Calculated properties

formula	system	method	remark	intrinsic coercive field for forward switching, from the steepest slope of the energy path [MV/cm]	intrinsic coercive field from the maximum slope of the switching path, backward [MV/cm]
wurtzite GaN with Zn on 16.7% of the cation sites and Nb on 8.33% of the cation sites	stress-free, one quasi-random Ga36Zn8Nb4N48 cell, uniform polarization reversal through the layered hexagonal structure	LDA	the same calculation in r2SCAN+rVV10 missed its lab check; real films switch at far lower fields	32.5	31.3
polar orthorhombic (Pca21) HfO2 with Si on 3.12% of the cation sites	unstressed, one Hf31SiO64 SQS, uniform polarization inversion, polar → tetragonal → reversed polar	LDA	the same calculation in r2SCAN+rVV10 missed its lab check; real films switch at far lower fields	13.9	13.8
wurtzite-type Al0.67Sc0.33N with yttrium substituted on 8.33% of the cation sites	(0001) layer under equibiaxial strain of 0%, one Al28Sc16Y4N48 special quasi-random cell, domain-wall-free polarity inversion through the h-BN-like layered structure	r2SCAN	the same calculation in r2SCAN+rVV10 missed its lab check; real films switch at far lower fields	22.3	22.6
wurtzite GaN with 33.3% Mg and 16.7% Nb on the cation sublattice	zero stress, one Ga24Mg16Nb8N48 SQS supercell, coherent switching path through the planar layered-hexagonal structure	PBEsol	the same calculation in r2SCAN+rVV10 missed its lab check; real films switch at far lower fields	11.1	13.7